With PBEsol+DMFT, we obtain for Al2Co3Fe (P4/mmm) (uniaxially strained by +0.5% along [001]) a calculated bandgap of 0.00 eV. Calculations on CrSCl (chromium thiochloride) (Pmmn) (+0.5% equibiaxial strain in (001)) with hybrid DFT (HSE06) yield a maximum local spin moment of 2.837 μB.